{"compound": "diamond-cubic Ge", "space_group": "Fd-3m", "system": "Ga on Ge's site next to a vacancy of Ge, at the measured lattice, charge -1", "method": "r2SCAN", "remark": "such values missed their lab check; the ground state's spin is unsure; one k-point can split like atoms by about 0.3 eV", "initial-state ΔBE(Ge 2p) vs. defect-free crystal (single atom at r = 2.7 Å from defect center) [eV]": -0.77, "initial-state chemical shift of the Ge 2p binding energy with respect to the defect-free host, averaged over 2 atoms located 2.8 Å from the center of the defect [eV]": -0.07, "initial-state chemical shift of the Ge 2p binding energy with respect to the defect-free host, averaged over 3 atoms located 3.0 Å from the center of the defect [eV]": -0.41, "initial-state chemical shift of the Ge 2p binding energy with respect to the defect-free host, averaged over 2 atoms located 4.0 Å from the center of the defect [eV]": -0.10, "initial-state chemical shift of the Ge 2p binding energy with respect to the defect-free host, averaged over 2 atoms located 4.1 Å from the center of the defect [eV]": -0.42, "initial-state ΔBE(Ge 2p) vs. defect-free crystal (single atom at r = 4.2 Å from defect center) [eV]": -0.35}